{"formula": "diamond cubic silicon", "case": "substitutional indium, charge 0, spin 1/2, about Cs symmetry, nucleus: Si with 4 Si at 2.35 to 2.36 Å, 6.14 Å from the atom with the most spin, mean of 2 alike", "xc": "r2SCAN on HSE06 geometries", "remark": "the cell is far too small for this state; the isotropic part lacks core polarization", "isotropic part of the ²⁹Si hyperfine tensor [MHz]": -4.37, "silicon-29 dipolar hyperfine coupling constant (A∥ − A_iso)/2 [MHz]": -2.95}